Computed values

compound  case  theory  remark  result
amorphous In-Zn oxide (In:Zn = 1:2)  O atom (bonded to 1 In and 3 Zn; 2.55 Å from the defect) at interstitial H (charge -1; as H on metal; nearest metals Zn at 1.7 Å, Zn at 1.7 Å, Zn at 1.8 Å, Zn at 2.8 Å and In at 3.2 Å)  LAK on r2SCAN geometries  such values missed their lab check; a learned potential made the glass; it may ionize in a larger cell; usually not the lowest form at this charge  quadrupole coupling C_Q of ¹⁷O 1.22 MHz
amorphous-phase InGaZnO4  O atom (bonded to 1 In, 2 Ga and 1 Zn; 3.60 Å from the defect) at interstitial H (charge +1; as a hydroxyl; nearest metals Ga at 2.5 Å, Zn at 2.5 Å, Zn at 2.7 Å, Ga at 2.7 Å and Ga at 2.8 Å)  HSE06 on r2SCAN geometries  such values missed their lab check; a learned potential made the glass; includes a lasting rearrangement of the glass  quadrupole coupling C_Q of ¹⁷O 3.20 MHz
amorphous In-Ga-Zn-O (In:Ga:Zn = 2:1:1)  O atom (bonded to 2 In and 1 Ga; 3.26 Å from the defect) at an O vacancy (charge +2; the missing O was bonded to 2 In and 1 Zn; nearest metals In at 2.2 Å, Zn at 2.4 Å, In at 2.4 Å, In at 3.1 Å and Zn at 3.2 Å)  LAK on r2SCAN geometries  such values missed their lab check; a learned potential made the glass  quadrupole coupling C_Q of ¹⁷O 5.05 MHz
amorphous In-Ga-Zn-O (In:Ga:Zn = 1:4:1)  O atom (bonded to 4 Ga; 3.02 Å from the defect) at interstitial H (charge +1; as a hydroxyl; nearest metals Ga at 2.4 Å, Ga at 2.5 Å, Ga at 2.6 Å, Ga at 2.6 Å and In at 2.7 Å)  LAK on r2SCAN geometries  such values missed their lab check; a learned potential made the glass  quadrupole coupling C_Q of ¹⁷O -2.40 MHz
amorphous In-Ga-Zn-O (In:Ga:Zn = 2:1:2)  O atom (bonded to 2 Ga and 2 Zn; 2.64 Å from the defect) at an O vacancy holding one H (charge +1; as H on metal; the missing O was bonded to 1 In and 2 Ga; nearest metals Ga at 2.1 Å, Ga at 2.4 Å, In at 2.7 Å, Zn at 3.2 Å and Zn at 3.2 Å)  r²SCAN  such values missed their lab check; a learned potential made the glass  quadrupole coupling C_Q of ¹⁷O 2.77 MHz; field-gradient asymmetry η 0.13
amorphous In-Ga-Zn-O (In:Ga:Zn = 5:1:3)  O atom (bonded to 2 In and 1 Zn; to 2 In and 2 Zn without the defect; 3.53 Å from the defect) at an O vacancy (charge +2; the missing O was bonded to 1 Ga and 2 Zn; nearest metals Zn at 2.4 Å, Zn at 2.5 Å, Ga at 2.7 Å, In at 2.9 Å and Ga at 3.4 Å)  HSE06 on r2SCAN geometries  such values missed their lab check; a learned potential made the glass  quadrupole coupling C_Q of ¹⁷O 4.16 MHz
amorphous In-Ga-Zn-O (In:Ga:Zn = 2:2:1)  O atom (bonded to 3 Ga at 1.79 to 2.08 Å), defect-free, quenched sample 4  LAK on r2SCAN geometries  such values missed their lab check; a learned potential made the glass  quadrupole coupling C_Q of ¹⁷O 4.04 MHz
amorphous In-Ga-Zn-O (In:Ga:Zn = 5:1:6)  O atom (bonded to 1 In and 2 Zn at 1.89 to 2.03 Å), defect-free, quenched sample 4  HSE06 on r2SCAN geometries  such values missed their lab check; a learned potential made the glass  quadrupole coupling C_Q of ¹⁷O 4.73 MHz
amorphous In-Ga-Zn-O (In:Ga:Zn = 1:3:6)  O atom (bonded to 2 Ga and 2 Zn; 2.53 Å from the defect) at interstitial H (charge +1; as a hydroxyl; nearest metals Zn at 2.4 Å, Ga at 2.4 Å, Ga at 2.5 Å, Ga at 2.5 Å and Zn at 2.6 Å)  LAK on r2SCAN geometries  such values missed their lab check; a learned potential made the glass; includes a lasting rearrangement of the glass  quadrupole coupling C_Q of ¹⁷O 2.67 MHz
amorphous In-Ga-Zn-O (In:Ga:Zn = 1:1:4)  O atom (bonded to 1 Ga and 2 Zn; to 1 Ga and 3 Zn without the defect; 3.21 Å from the defect) at an O vacancy holding one H (charge -1; as H on metal; the missing O was bonded to 4 Zn; nearest metals Zn at 1.9 Å, Zn at 2.1 Å, Zn at 2.1 Å, Zn at 2.8 Å and Zn at 3.0 Å)  LAK on r2SCAN geometries  such values missed their lab check; a learned potential made the glass; it may ionize in a larger cell; metals trap two of the electrons, and in HSE06 such forms are almost never as stable as charge +1  quadrupole coupling C_Q of ¹⁷O 3.92 MHz
amorphous Ga-Zn mixed oxide with a molar Ga-to-Zn ratio of 1:1  O atom (bonded to 2 Ga and 1 Zn; 2.98 Å from the defect) at interstitial H (charge -1; as a hydroxyl; nearest metals Ga at 2.4 Å, Zn at 2.4 Å, Ga at 2.7 Å, Ga at 2.8 Å and Ga at 2.8 Å)  LAK on r2SCAN geometries  such values missed their lab check; a learned potential made the glass; metals trap two of the electrons, and in HSE06 such forms are almost never as stable as charge +1; includes a lasting rearrangement of the glass  quadrupole coupling C_Q of ¹⁷O 5.40 MHz
amorphous In-Ga mixed oxide with a molar In-to-Ga ratio of 1:5  O atom (bonded to 1 In and 2 Ga; 3.42 Å from the defect) at interstitial H (charge -1; as a hydroxyl; nearest metals Ga at 2.6 Å, Ga at 2.6 Å, In at 2.8 Å, Ga at 3.1 Å and Ga at 3.1 Å)  LAK on r2SCAN geometries  such values missed their lab check; a learned potential made the glass; metals trap two of the electrons, and in HSE06 such forms are almost never as stable as charge +1  quadrupole coupling C_Q of ¹⁷O 5.85 MHz
amorphous In-Ga-Zn-O (In:Ga:Zn = 1:2:1)  O atom (bonded to 1 In and 2 Ga at 1.84 to 2.14 Å), defect-free, quenched sample 3  HSE06 on r2SCAN geometries  such values missed their lab check; a learned potential made the glass  quadrupole coupling C_Q of ¹⁷O 5.02 MHz
amorphous In-Ga-Zn-O (In:Ga:Zn = 3:1:2)  O atom (bonded to 1 Ga and 3 Zn; 2.84 Å from the defect) at an O vacancy (charge 0; the missing O was bonded to 2 In, 1 Ga and 1 Zn; nearest metals Ga at 1.5 Å, In at 1.9 Å, Zn at 2.0 Å, In at 2.6 Å and Ga at 3.0 Å)  HSE06 on r2SCAN geometries  such values missed their lab check; a learned potential made the glass  quadrupole coupling C_Q of ¹⁷O -3.32 MHz
amorphous In-Ga-Zn oxide (In:Ga:Zn = 1:3:2)  O atom (bonded to 1 In, 1 Ga and 1 Zn; 2.70 Å from the defect) at an O vacancy holding two H (charge +2; as one H on metal and a hydroxyl; the missing O was bonded to 1 Ga and 3 Zn; nearest metals Ga at 1.7 Å, Zn at 2.1 Å, Zn at 2.2 Å, Zn at 2.7 Å and Ga at 3.0 Å)  HSE06 on r2SCAN geometries  such values missed their lab check; a learned potential made the glass; includes a lasting rearrangement of the glass  quadrupole coupling C_Q of ¹⁷O 4.60 MHz
amorphous In-Ga-Zn-O (In:Ga:Zn = 10:1:1)  O atom (bonded to 3 In; to 4 In without the defect; 3.74 Å from the defect) at interstitial H (charge +1; as a hydroxyl; nearest metals In at 2.6 Å, In at 2.6 Å, Ga at 2.7 Å, In at 3.1 Å and Zn at 3.2 Å)  LAK on r2SCAN geometries  such values missed their lab check; a learned potential made the glass; the sign means little, as η is near 1  quadrupole coupling C_Q of ¹⁷O 4.12 MHz
amorphous In-Ga-Zn-O (In:Ga:Zn = 2:1:3)  O atom (bonded to 1 In and 2 Ga at 1.80 to 2.19 Å), defect-free, quenched sample 1  r2SCAN with semicore states  such values missed their lab check; a learned potential made the glass; the sign means little, as η is near 1  quadrupole coupling C_Q of ¹⁷O 4.33 MHz
amorphous In-Ga mixed oxide with a molar In-to-Ga ratio of 1:1  O atom (bonded to 1 In and 2 Ga at 1.84 to 2.11 Å), defect-free, quenched sample 4  r2SCAN with semicore states  such values missed their lab check; a learned potential made the glass  quadrupole coupling C_Q of ¹⁷O 6.74 MHz
amorphous In-Ga oxide (In:Ga = 3:1)  O atom (bonded to 2 In and 1 Ga; 2.33 Å from the defect) at an O vacancy (charge +2; the missing O was bonded to 3 In and 1 Ga; nearest metals In at 2.2 Å, Ga at 2.3 Å, In at 2.3 Å, In at 2.8 Å and Ga at 3.1 Å)  r²SCAN  such values missed their lab check; a learned potential made the glass  quadrupole coupling C_Q of ¹⁷O 5.33 MHz; field-gradient asymmetry η 0.22
amorphous In-Ga-Zn oxide (In:Ga:Zn = 1:1:2)  O atom (bonded to 2 Ga and 1 Zn; 3.17 Å from the defect) at an O vacancy holding one H (charge -1; as H on metal; the missing O was bonded to 1 In and 2 Zn; nearest metals Zn at 1.9 Å, Zn at 2.3 Å, Zn at 2.9 Å, In at 2.9 Å and Zn at 3.3 Å)  HSE06 on r2SCAN geometries  such values missed their lab check; a learned potential made the glass; it may ionize in a larger cell; metals trap two of the electrons, and in HSE06 such forms are almost never as stable as charge +1; includes a lasting rearrangement of the glass  quadrupole coupling C_Q of ¹⁷O 4.49 MHz
amorphous In-Ga-Zn oxide (In:Ga:Zn = 3:2:1)  O atom (bonded to 1 In and 2 Ga; to 2 Ga without the defect; 2.56 Å from the defect) at interstitial H (charge -1; as H on metal; nearest metals In at 1.7 Å, Zn at 2.8 Å, In at 3.1 Å, Ga at 3.2 Å and Ga at 3.2 Å)  LAK on r2SCAN geometries  such values missed their lab check; a learned potential made the glass; usually not the lowest form at this charge  quadrupole coupling C_Q of ¹⁷O 5.31 MHz